Calculated properties

Experimentally, GaP (F-43m) has a smallest direct gap of 2.9 eV (extrapolated to 0 K, photoconductivity). optB88-vdW predicts that cubic GaP (gallium phosphide) (Pa$\bar{3}$) has a theoretical direct band gap of 0.182 eV.
HSE06 predicts that BeZn3Te4 (Pm) has a theoretical direct band gap of 2.601 eV.